Calculated properties

crystal  space group  functional  remark  ΔH_f [eV per atom]
GaAl2BAs4  P3m1  PBEsol  -  -0.14
Al₂Ru  I4/mmm  GAM  -  -0.68
IrSrNaH₆  F4̄3m  PBEsol  -  -0.60
TaTi2Al4  I4/mmm  r²SCAN  -  -0.31
Au₂YAs₂  P3̄m1  r²SCAN  -  -0.63
Bi₄In₄HgSe  R3m  PET-OMat-S (machine-learned potential)  -  -0.02
Ga₃Au₆Nb₂Ta  Cmmm  TM  doubtful: it includes the strain energy of another functional's geometry  -0.12
MgCdPd3Si  R3m  HSE06  -  -0.73